DFT results

PET-MAD-S 1.6 (machine-learned potential) run on TiTaAl2 (space group Amm2) finished: volume = 16.3 Å³ per atom
DFT-PBE run on zinc-blende SiGe (space group F-43m) finished: Hill-averaged shear modulus G_H = 56.21 GPa, Young's modulus (Voigt–Reuss–Hill average) = 134.6 GPa, C11 = 130.7 GPa, C12 = 45.76 GPa, C44 = 67.79 GPa